Calculated properties

[r²SCAN+D4] W2MoSe4S2 in P3m1: computed band gap = 0.84 eV
[r²SCAN+rVV10] Li5Cu2Si2 in P-3m1: computed band gap = 0.00 eV